Calculated properties

Ca₄Zn (space group I4/mmm), in the unit cell of Sr₄Zn by HSE06 hybrid DFT (remark: without LO-TO splitting) -> highest-frequency Γ mode without LO–TO splitting 122 cm-1
InRhPdZn (space group F-43m) by r2SCAN meta-GGA (remark: without LO-TO splitting) -> highest-frequency Γ mode without LO–TO splitting 189 cm-1
PbB2ZrS3O3 (space group P1) by r2SCAN meta-GGA -> density 4.451 g/cc, avg. NN distance rNN 1.707 angstrom, lattice constant a 5.597 angstrom, length of lattice vector b 5.629 angstrom, cell parameter along the c axis 7.017 angstrom, average nearest-neighbor distance for oxygen atoms 1.351 angstrom
MnFeZn₄ (space group P4/mmm), -0.8% axial strain in the [100] direction by r2SCAN meta-GGA (remark: without LO-TO splitting) -> highest-frequency Γ mode without LO–TO splitting 239 cm-1
ordered Hg₀.₅Zn₀.₅Te (space group I4̄2d), at p = 1.5 GPa by r2SCAN meta-GGA -> lowest Γ-point phonon frequency excluding acoustic modes (imaginary reported as negative) 24.46 cm-1
Li₂YAlSeS₃ (space group Pm) by PET-OMat-S+D3(BJ) (machine-learned potential) -> bulk modulus B 57 GPa
Na₂SnSTe₂ (space group P3m1) by DFT (PBEsol) -> E_form -0.54 eV per atom
RePt8 (space group I4/mmm) by r2SCAN meta-GGA -> lowest Γ-point phonon frequency excluding acoustic modes (imaginary reported as negative) 77.89 cm-1
MgBeHg₂Te₄ (space group I4̄2m) by PET-OMat-S (machine-learned potential) -> G_VRH 17.03 GPa, VRH-averaged elastic modulus E 44.58 GPa, elastic constant C11 55.33 GPa, elastic constant C12 31.14 GPa, elastic constant C13 31.91 GPa, elastic constant C33 49.19 GPa
CuInSb (space group P3m1) by DFT (PBEsol) -> Debye temperature derived from elastic moduli 167.1 K
Y₂Rh₂Sb (space group Immm) by HISS+SOC -> density of states within about 0.2 eV of the Fermi energy 0.265 states/eV per atom
Ba₂MgCdZn₂Se₆ (space group C2/m) by DFT (PBEsol) -> effective mass of electrons 0.38 m_0